gas-phase NH3 oxidative addition at the iridium center of [Ir(acac)(CO)] affording [IrH(acac)(NH2)(CO)] (acac: acetylacetonate) was studied in PW6B95-D3(BJ)//ωB97X-D3(BJ) (remark: the same calculation in ωB97M-V missed its lab check on transition metals' reaction enthalpies; a species has a lower, rearranged form), where its ΔH_rxn at 298 K equals -119.9 kJ mol⁻¹.
Within PBE0-D3(BJ), the gas-phase reaction TaCl4(NHEt) → TaCl4(NH2) + C2H4 (remark: not checked against measurements) is found to have an enthalpy of reaction at 298 K of 88.0 kJ mol⁻¹ and a reaction entropy at 298 K and 1 bar of 151 J/(mol K).
the gas-phase ligand exchange TiCpCl3 + Al(CH3)3 → Ti(CH3)CpCl2 + Al(CH3)2Cl was studied in PBE0-D3(BJ)//ωB97X-D3(BJ) (remark: not checked against measurements), where its ΔH_rxn at 298 K equals -7.8 kJ mol⁻¹.
the gas-phase reaction AlH2(Me-amd) → AlH(Me-amd) + H (Me-amd: N,N'-dimethylacetamidinate) was studied in PBE0-D3(BJ) (remark: not checked against measurements), where its enthalpy of reaction at 298 K equals 345.4 kJ mol⁻¹ and its reaction entropy at 298 K and 1 bar equals 121 J/(mol K).
the gas-phase reaction Al(EtCp)I2 → Al(EtCp)I + I was studied in rev-vdW-DF2//PBE0-D3(BJ) (remark: not checked against measurements), where its enthalpy of reaction at 298 K equals 290.3 kJ mol⁻¹.
Within ωB97M-V//PBE0-D3(BJ), the gas-phase reaction Sn(OEt)2 → Sn(OH)(OEt) + C2H4 (remark: not checked against measurements) is found to have an enthalpy of reaction at 298 K of 53.1 kJ mol⁻¹, a reaction Gibbs energy, Δ_rG, at T = 298 K and p = 1 bar of 5 kJ mol⁻¹, a reaction Gibbs energy, Δ_rG, at T = 500 K and p = 1 bar of -29 kJ mol⁻¹ and a reaction Gibbs energy, Δ_rG, at T = 700 K and p = 1 bar of -64 kJ mol⁻¹.
the gas-phase silylation MoOCl4 + SiH2Cl2 → MoO(SiHCl2)Cl3 + HCl was studied in r2SCAN-D4//ωB97X-D3(BJ) (remark: not checked against measurements), where its ΔH_rxn at 298 K equals 48.3 kJ mol⁻¹.
the gas-phase reaction BCl3 + H2S → BCl2(SH) + HCl was studied in PBE0-D3(BJ) (remark: not checked against measurements), where its enthalpy of reaction at 298 K equals 4.0 kJ mol⁻¹ and its reaction entropy at 298 K and 1 bar equals 2 J/(mol K).
Within ωB97M(2)//PBE0-D3(BJ), the gas-phase reaction BH2(NHMe) → BH + MeNH2 (remark: not checked against measurements) is found to have an enthalpy of reaction at 298 K of 512.0 kJ mol⁻¹.
the gas-phase reaction Ru(C2H5)Cp(CO)2 + cyclo[OSiH2OSiH2] → Ru(OSiH2OSiH2CH2CH3)Cp(CO)2 (second reactant: a molecular model of a siloxane ring of two Si; surface modeled: silica) was studied in ωB97M-V//ωB97X-D3(BJ) (remark: not checked against measurements), where its ΔH_rxn at 298 K equals -39.0 kJ mol⁻¹, its ΔG of reaction at 100 °C and 1 bar equals 16.9 kJ mol⁻¹, its ΔG of reaction at 200 °C and 1 bar equals 33.4 kJ mol⁻¹, its ΔG of reaction at 300 °C and 1 bar equals 50.0 kJ mol⁻¹ and its ΔG of reaction at 400 °C and 1 bar equals 66.6 kJ mol⁻¹.
the gas-phase reaction TaF4(OiPr) → TaF4(OH) + propene was studied in CCSD(T)//PBE0-D3(BJ) (remark: not checked against measurements), where its enthalpy of reaction at 298 K equals 80.5 kJ mol⁻¹.
Within r2SCAN-D4//ωB97X-D3(BJ), the gas-phase abstraction Co(tmeda)Cl2 + H → Co(tmeda)Cl + HCl (tmeda: tetramethylethylenediamine) (remark: the same calculation in ωB97M-V missed its lab check on transition metals' reaction enthalpies) is found to have a ΔH_rxn at 298 K of -20.7 kJ mol⁻¹.
the gas-phase protolysis Al(CH3CH(CH3)O)(CH3)2 + HCl → Al(CH3CH(CH3)O)(CH3)Cl + CH4 was studied in ωB97M-V//ωB97X-D3(BJ), where its ΔH_rxn at 298 K equals -167.1 kJ mol⁻¹, its ΔG of reaction at 100 °C and 1 bar equals -156.4 kJ mol⁻¹, its ΔG of reaction at 200 °C and 1 bar equals -153.6 kJ mol⁻¹, its ΔG of reaction at 300 °C and 1 bar equals -150.7 kJ mol⁻¹ and its ΔG of reaction at 400 °C and 1 bar equals -147.6 kJ mol⁻¹.
Within ωB97M-V//PBE0-D3(BJ), the gas-phase reaction WCl5 + NH3 → WCl4(NH2) + HCl (remark: not checked against measurements; spin-orbit coupling is treated only roughly) is found to have an enthalpy of reaction at 298 K of -22.1 kJ mol⁻¹, a reaction Gibbs energy, Δ_rG, at T = 298 K and p = 1 bar of -21 kJ mol⁻¹, a reaction Gibbs energy, Δ_rG, at T = 500 K and p = 1 bar of -21 kJ mol⁻¹ and a reaction Gibbs energy, Δ_rG, at T = 700 K and p = 1 bar of -22 kJ mol⁻¹.
Within ωB97M(2)//PBE0-D3(BJ), the gas-phase reaction S(OiPr)2 → SH(OiPr) + Me2CO (remark: not checked against measurements) is found to have an enthalpy of reaction at 298 K of 6.8 kJ mol⁻¹.
Within PBE0-D3(BJ), the gas-phase reaction Pd(acac)2 + H2 → PdH(acac) + Hacac (acac: acetylacetonato) (remark: not checked against measurements) is found to have an enthalpy of reaction at 298 K of 137.4 kJ mol⁻¹ and a reaction entropy at 298 K and 1 bar of 101 J/(mol K).
Within PW6B95-D3(BJ)//ωB97X-D3(BJ), the ligand redistribution SiHCl3(g) + SiH2I2(g) → SiCl3I(g) + SiH3I(g) (remark: not checked against measurements) is found to have a ΔH_rxn at 298 K of 8.8 kJ mol⁻¹.
the gas-phase reaction MoOI4 → MoI4 + O was studied in r2SCAN-D4//PBE0-D3(BJ) (remark: not checked against measurements), where its enthalpy of reaction at 298 K equals 472.0 kJ mol⁻¹.
the gas-phase reaction Ru(dmbd)(CO)3 → Ru(dmbd)(CO)2 + CO (dmbd: 2,3-dimethylbutadiene) was studied in r2SCAN+rVV10//PBE0-D3(BJ) (remark: the same calculation in ωB97M-V missed its lab check), where its enthalpy of reaction at 298 K equals 189.0 kJ mol⁻¹.
Within ωB97M(2)//PBE0-D3(BJ), the gas-phase reaction Al(NEt2)3 → Al(NHEt)(NEt2)2 + C2H4 (remark: not checked against measurements) is found to have an enthalpy of reaction at 298 K of 73.3 kJ mol⁻¹.
Within CCSD(T)//ωB97X-D3(BJ), the ligand redistribution Ga(C2H5)3(g) + AlH3(g) → GaH(C2H5)2(g) + AlH2(C2H5)(g) (remark: not checked against measurements) is found to have a ΔH_rxn at 298 K of -1.5 kJ mol⁻¹.
the gas-phase abstraction Ir(EtCp)(chd) + H → Ir(cyclo[C(CHCH3)CHCHCHCH])(chd) + H2 (chd: 1,3-cyclohexadiene) was studied in PW6B95-D3(BJ)//ωB97X-D3(BJ) (remark: the same calculation in ωB97M-V missed its lab check on transition metals' reaction enthalpies), where its ΔH_rxn at 298 K equals -63.7 kJ mol⁻¹.
Within ωB97M-V//PBE0-D3(BJ), the gas-phase reaction InMe2(OiPr) + NH3 → InMe(NH2)(OiPr) + CH4 (remark: not checked against measurements) is found to have an enthalpy of reaction at 298 K of -30.1 kJ mol⁻¹, a reaction Gibbs energy, Δ_rG, at T = 298 K and p = 1 bar of -26 kJ mol⁻¹, a reaction Gibbs energy, Δ_rG, at T = 500 K and p = 1 bar of -24 kJ mol⁻¹ and a reaction Gibbs energy, Δ_rG, at T = 700 K and p = 1 bar of -22 kJ mol⁻¹.
the gas-phase reaction Cu(acac) + H2O → Cu(OH) + Hacac (acac: acetylacetonato) was studied in ωB97M(2)//PBE0-D3(BJ) (remark: not checked against measurements), where its enthalpy of reaction at 298 K equals 122.2 kJ mol⁻¹.
Within ωB97M-V//PBE0-D3(BJ), the gas-phase reaction TiCp(NMe2)3 + HF → TiCpF(NMe2)2 + HNMe2 (remark: not checked against measurements) is found to have an enthalpy of reaction at 298 K of -113.9 kJ mol⁻¹, a reaction Gibbs energy, Δ_rG, at T = 298 K and p = 1 bar of -123 kJ mol⁻¹, a reaction Gibbs energy, Δ_rG, at T = 500 K and p = 1 bar of -131 kJ mol⁻¹ and a reaction Gibbs energy, Δ_rG, at T = 700 K and p = 1 bar of -137 kJ mol⁻¹.
the vapor-phase reaction of Ir(acac)(CO)2 with Si2H6 to form the oxidative-addition product Ir(SiH3)2(acac)(CO)2 (acac: acetylacetonate) was studied in PW6B95-D3(BJ)//ωB97X-D3(BJ) (remark: the same calculation in ωB97M-V missed its lab check on transition metals' reaction enthalpies), where its ΔH_rxn at 298 K equals -56.1 kJ mol⁻¹.
Within CCSD(T)//PBE0-D3(BJ), the gas-phase reaction Ni(MeCp)2 + NH3 → Ni(MeCp)(NH2) + MeCpH (remark: not checked against measurements; a large T1 diagnostic) is found to have an enthalpy of reaction at 298 K of 143.2 kJ mol⁻¹.
Within CCSD(T)//PBE0-D3(BJ), the gas-phase reaction CF3CHCHC(CF3)O → CF3CHCHCO + CF3 (remark: not checked against measurements) is found to have an enthalpy of reaction at 298 K of 339.3 kJ mol⁻¹.
the ligand redistribution ZrF4(g) + AlCl3(g) → ZrClF3(g) + AlCl2F(g) was studied in PW6B95-D3(BJ)//ωB97X-D3(BJ) (remark: not checked against measurements), where its ΔH_rxn at 298 K equals -2.0 kJ mol⁻¹.
Within ωB97M-V//ωB97X-D3(BJ), the ligand redistribution HfCl4(g) + SiH2I2(g) → HfCl3I(g) + SiH2ClI(g) (remark: not checked against measurements) is found to have a ΔH_rxn at 298 K of 3.0 kJ mol⁻¹, a ΔG of reaction at 100 °C and 1 bar of -2.3 kJ mol⁻¹, a ΔG of reaction at 200 °C and 1 bar of -3.6 kJ mol⁻¹, a ΔG of reaction at 300 °C and 1 bar of -4.8 kJ mol⁻¹ and a ΔG of reaction at 400 °C and 1 bar of -6.0 kJ mol⁻¹.
the gas-phase reaction cyclo[C(CH3)CH2CH2CH2CH] → cyclo[C(CH3)CH2CH2CHCH] + H was studied in CCSD(T)//PBE0-D3(BJ) (remark: not checked against measurements), where its enthalpy of reaction at 298 K equals 352.8 kJ mol⁻¹.
the gas-phase protolysis MoH2Cp2 + N2H4 → MoH(NH2NH)Cp2 + H2 was studied in r2SCAN-D4//ωB97X-D3(BJ) (remark: the same calculation in ωB97M-V missed its lab check on transition metals' reaction enthalpies), where its ΔH_rxn at 298 K equals 34.5 kJ mol⁻¹.